Simulation summary

## indium zinc oxide (amorphous, 1 In per 2 Zn), 12 O atoms (those within 4 Å of the defect) at an O vacancy (charge +2; the missing O was bonded to 3 In and 1 Zn; nearest metals In at 2.3 Å, Zn at 2.5 Å, In at 2.7 Å, In at 3.2 Å and In at 3.3 Å)
DFT-r2SCAN results
remark: not checked against measurements; a learned potential made the glass; without the cell's charged background, about 0.2 eV higher per unit of positive charge
average O 1s XPS binding-energy shift (initial-state approximation, referenced to the same atoms without the defect): 0.23 eV